{"compound": "SiH(NMe2)3 adsorbed on Si(100)-(2×1), with one H on each dimer atom", "system": "intact molecule, surface coverage 0.85 nm^-2", "method": "r2SCAN+rVV10", "minimum non-bonding H···H separation, adsorbate to surface [Å]": 2.20}
{"compound": "Si2H6 adsorbed on β-Si3N4(0001) with 6.0 F and 6.0 NH per nm²", "system": "coverage 0.67 per nm², intact", "method": "r2SCAN+rVV10", "minimum non-bonding H···H separation, adsorbate to surface [Å]": 2.12, "largest change in Si-Si bond length on adsorption [Å]": 0.004, "maximum change in Si–H bond length upon adsorption [Å]": 0.003}
{"compound": "Ru(EtCp)2 adsorbed on 4H-SiC(0001), with one OH on each top Si atom", "system": "intact molecule, surface coverage 1.02 nm^-2", "method": "r2SCAN+rVV10", "remark": "an idealized termination", "minimum non-bonding H···H separation, adsorbate to surface [Å]": 2.08}
{"compound": "TiCp2Me2 adsorbed on hydroxylated α-Al2O3(0001), with 15.3 bridging OH per nm²", "system": "intact molecule, surface coverage 0.73 nm^-2", "method": "r2SCAN+rVV10", "minimum non-bonding H···H separation, adsorbate to surface [Å]": 1.88}
{"compound": "RuCpEt(CO)2 adsorbed on diamond(100)-(2×1), with one H on each dimer atom", "system": "intact molecule, surface coverage 0.99 nm^-2", "method": "r2SCAN+rVV10", "minimum non-bonding H···H separation, adsorbate to surface [Å]": 2.18}
{"compound": "butane adsorbed on α-cristobalite SiO2(101) with 4.9 single silanols per nm²", "system": "intact molecule, surface coverage 0.61 nm^-2", "method": "r2SCAN+rVV10", "minimum non-bonding H···H separation, adsorbate to surface [Å]": 2.22}
{"compound": "SiH2(NHtBu)2 adsorbed on Si0.5Ge0.5(100)-(2×1), with one H on each dimer atom", "system": "coverage 0.41 per nm², intact", "method": "r2SCAN+rVV10", "remark": "one random arrangement of the alloy", "minimum non-bonding H···H separation, adsorbate to surface [Å]": 2.11}
{"compound": "C2H4 adsorbed on TiN(111) with a full monolayer of NH at the next N lattice sites", "system": "intact molecule, surface coverage 1.08 nm^-2", "method": "r2SCAN+rVV10", "remark": "an idealized termination", "minimum non-bonding H···H separation, adsorbate to surface [Å]": 2.12, "largest change in C-C bond length on adsorption [Å]": 0.002, "maximum change in C–H bond length upon adsorption [Å]": 0.002}